compound & space group & system & functional & e²Qq/h (¹⁴N) [MHz] & spin density integrated over the atom's Voronoi cell [electrons] \\
\hline
h-BN & P63/mmc & B on N's site next to Si on B's site, at the measured lattice, charge 0, spin 1/2, about Cs symmetry, nucleus: N with 3 B at 1.45 to 1.46 Å, 3.18 Å from the atom with the most spin & r2SCAN on HSE06 geometries & -0.16 & 0.017 \\
wurtzite aluminum nitride & - & complex formed by substitutional calcium on the aluminum site and substitutional titanium on the aluminum site, charge -1, spin 1/2, about Cs symmetry, nucleus: N with 2 Al at 1.84 Å, 1 Ti at 1.90 Å and 1 Ca at 2.26 Å, 1.9 Å from the atom with the most spin & r2SCAN on HSE06 geometries & 0.54 & -0.007 \\